formula & space group & case & theory & remark & density of states N(E) averaged over approximately E$_{F}$ ± 0.4 eV [states/eV per atom] \\
\hline
ordered Al$_{1.5}$Ga$_{0.5}$NAs & Cmm2 & - & DFT (PBE) & - & 0.157 \\
Sr-Ga-Al compound SrGaAl & P$\bar{6}$m2 & neutral native aluminum interstitial, supercell of 24 atoms & DFT (PBEsol) & - & 0.490 \\
fcc gold & - & - & r²SCAN+D4 & doubtful & 0.336 \\
MoSTe & P3m1 & - & DFT (LDA) & - & 0.116 \\